Li5TaO5 in C2/m / HSE06@PBE / theoretical minimum direct energy gap 5.725 eV